Calculated properties

Q: What does r2SCAN+rVV10 give for the band of the O-H stretch of OH bonded to Si (3 modes per cell) at the reacting site after the step O-H* + SiMe3(NMe2) → O-SiMe3* + HNMe2 on Si(111) with a full monolayer of OH groups in on-top sites (computational cell 1.2 nm² in area) (remark: not checked against measurements; an idealized termination; the product may have lower forms)?
A: The infrared intensity (per cell, field normal to the surface) is 63 km/mol.

Q: What does PBEsol give for the band of the antisymmetric Si-C stretch of CH3 bonded to Si (mixed with the rock of CH3 bonded to Si; motion of the slab's own bonds; one mode per cell) on amorphous SiO2 with 4.1 Si-CH3 per nm² (computational cell 1.5 nm² in area) (remark: not checked against measurements; one small patch, and a learned potential made the glass)?
A: The infrared intensity (per cell, field normal to the surface) is 0.1 km/mol.

Task: estimate the rev-vdW-DF2 result for the band of the C-C stretch of CH3 bonded to C (mixed with the rock of CH3 bonded to C; the higher in wavenumber of 2 such; one mode per cell) at the reacting site after the step O-H* + Ru(EtCp)(dmpd) → O-Ru(EtCp)* + Hdmpd (dmpd = 2,4-dimethylpentadienyl) on (-111) facet of monoclinic HfO₂ hydroxylated to 2.3 terminal and 2.3 bridging OH sites per nm² (computational cell 1.3 nm² in area) (remark: not checked against measurements; the product may have lower forms).
Answer: infrared intensity (per cell, field normal to the surface) 1.2 km/mol

Task: estimate the PBEsol result for the band of the N-H stretch of weakly hydrogen-bonded NH bonded to two Si (one mode per cell) at the reacting site after the step O-H* + SiMe3(NMe2) → O-SiMe3* + HNMe2 on (0001) surface of β-Si₃N₄ bearing 6.0 OH and 6.0 NH per square nanometer (computational cell 1.5 nm² in area) (remark: not checked against measurements; the product may have lower forms).
Answer: infrared intensity (per cell, field normal to the surface) 30 km/mol